Simulation summary

Calculations on Al4NiRu4Ge in Cm with r²SCAN+rVV10 (remark: doubtful: it includes the strain energy of another functional's geometry) yield a mixing energy relative to Ru4NiGe5 and Ru4NiAl5 in the C2/m structure of -62.26 meV/atom.